DFT results

Within HLE17, Hf3S5Se (space group Cm) (+2.25% shear strain between [010] and [100]) (remark: doubtful) is found to have an effective mass of electrons of 0.68 m_0.
naphthalene (C10H8) (external pressure of 1 GPa) was studied in HSE06+D3, where its effective mass of electrons equals 3.00 m_0.
Within TPSS, Pb3S2Te (space group Immm) (remark: doubtful) is found to have an effective mass of electrons of 0.15 m_0.
HLaS (space group P-6m2) was studied in HSEsol, where its effective mass of electrons equals 0.33 m_0.